| Compound | Case | Functional | Remark | lg(r_net / s⁻¹) per site, competing pathways excluded, T = 150 °C | lg(r_net / s⁻¹) per site, competing pathways excluded, T = 250 °C | lg(r_net / s⁻¹) per site, competing pathways excluded, T = 350 °C |
|---|---|---|---|---|---|---|
| a-SiO2 (4.1 OH/nm²) | reaction O-H* + Ru(EtCp)2 → O-Ru(EtCp)* + EtCpH (Ru(EtCp)2 = bis(ethylcyclopentadienyl)ruthenium) at a full inhibitor layer of benzotriazole (bound by benzotriazole + OH* → C6H4N3* + H2O; 2.1 per nm²), 1.45 nm² slab cell, gas phase at 10 Pa | transition-state theory on HSE06-D3(BJ)//r²SCAN+rVV10 | not checked against measurements; an unconfirmed saddle; one patch of a glass that a learned potential made; the separated products may be too high; the slab has a lower form; with estimated vibrations | -23.4 | -19.6 | -16.9 |
| amorphous Al2O3 with 7.2 OH per nm² | reaction Mo(cht)(CO)3 → Mo(cht)(CO)2* + CO (Mo(cht)(CO)3 = tricarbonyl(cycloheptatriene)molybdenum) at a full inhibitor layer of (dimethylamino)trimethylsilane (bound by SiMe3(NMe2) + H* → SiC3H9* + C2H7N; 2.7 per nm²), less one molecule per cell,, 1.11 nm² cell, gas at 10 Pa | transition-state theory on rev-vdW-DF2//r²SCAN+rVV10 | not checked against measurements; an unconfirmed saddle; one patch of a glass that a learned potential made; the slab has a lower form; with estimated vibrations | -14.0 | -11.9 | -10.4 |
| bare Ru(0001) surface | reaction HfI4 → HfI4* (between the inhibitors) at a full inhibitor layer of ethanol (bound by EtOH → C2H5O* + ½ H2; 5.7 per nm²), less one molecule per cell,, 1.57 nm² slab cell, gas phase at 10 Pa | transition-state theory on optB88-vdW//r²SCAN+rVV10 | not checked against measurements; from a constrained structure, not a true saddle; the inhibitors move aside, over an unknown barrier; the top may be a constrained point on the way into the layer; with estimated vibrations | 3.8 | 2.9 | 2.2 |
| amorphous Si3N4 film surface with NH2 and NH site densities of 4.3 and 4.3 nm⁻², respectively | reaction [C5H7O2]* + Mo(cht)(CO)3 → [C5H7O2]Mo(cht)(CO)2* + CO (Mo(cht)(CO)3 = tricarbonyl(cycloheptatriene)molybdenum) at a full inhibitor layer of acetylacetone (enol) (bound by Hacac + NH2* → C5H7O2* + NH3; 3.4 per nm²), 1.16 nm² slab cell, gas phase at 10 Pa | transition-state theory on optB88-vdW//r²SCAN+rVV10 | not checked against measurements; an unconfirmed saddle; its edge-sharing tetrahedra may be unusually reactive; one patch of a glass that a learned potential made; the slab has a lower form; with estimated vibrations | -8.3 | -6.9 | -5.9 |
| bare W(110) | reaction Mo(NtBu)2(NMe2)2 → Mo(NtBu)2(NMe2)* + NMe2* (Mo(NtBu)2(NMe2)2 = bis(tert-butylimido)bis(dimethylamido)molybdenum) at a full inhibitor layer of butanethiol (bound by BuSH → C4H9* + S* + ½ H2; 2.7 per nm²), less one molecule per cell,, 1.48 nm² cell, gas at 10 Pa | transition-state theory on r²SCAN+rVV10 | not checked against measurements; the product can fall back, so it assumes a further step that takes 1 s; with estimated vibrations | -10.6 | -12.3 | -13.5 |
| amorphous HfO2 with 6.7 OH per nm² | reaction O-[C3H9Si]* + HfCl4 → O-HfCl3* + [C3H9Si]Cl at a full inhibitor layer of (dimethylamino)trimethylsilane (bound by SiMe3(NMe2) + H* → SiC3H9* + C2H7N; 2.5 per nm²), 1.19 nm² cell, gas at 10 Pa | transition-state theory on HSE06-D3(BJ)//r²SCAN+rVV10 | not checked against measurements; one patch of a glass that a learned potential made; with estimated vibrations | -2.5 | 0.1 | -0.1 |